DFT results

Within HISS, Zr2TaGe2 in P4/mbm, no. 127 is found to have a computed band gap of 0.00 eV.

The (100) surface plane of Cs2SbOF5 in I4mm, no. 107 (12.6-Å-thick slab) was studied in HISS, where its computed band gap equals 5.98 eV.

Within HSE06, A15 V3Pt in Pm-3n, no. 223 is found to have a computed band gap of 0.00 eV. In experiments on it, the band gap is 0 eV (A15, a metal, no gap).

Within HSE12s, the (110) surface plane of Lu4Hf3O12 in P-1, no. 2 (7.8-Å-thick slab) is found to have a computed band gap of 5.41 eV.

The (100) surface plane of K2PtH4 in P42/mnm, no. 136 (8.3-Å-thick slab) was studied in HISS, where its computed band gap equals 4.44 eV.

Within HISS, ordered Hf0.8Zr0.2Se2 in C2/m, no. 12 is found to have a computed band gap of 1.41 eV.

ordered In0.25Al0.5Ga0.25As0.5P0.5 in Pmm2, no. 25 was studied in r2SCAN0, where its computed band gap equals 2.61 eV.

Sr2BiI in R-3m was studied in GGA-PBEsol, where its computed band gap equals 0.91 eV.

The (100) surface plane of HfPd5Cu2 in I4/mmm, no. 139 (6.0-Å-thick slab) was studied in GGA-PBEsol, where its computed band gap equals 0.00 eV.

Within HISS, the (010) surface plane of V5Ru6Zn in Cmmm, no. 65 (6.3-Å-thick slab) is found to have a computed band gap of 0.00 eV.

ordered ScTe0.75Se0.25 in C2/m, no. 12 was studied in GGA-PBEsol, where its computed band gap equals 0.00 eV.

Within GW (G0W0@r2SCAN), Pb3SnTeSSe2 in C2/m, no. 12 is found to have a computed band gap of 0.39 eV.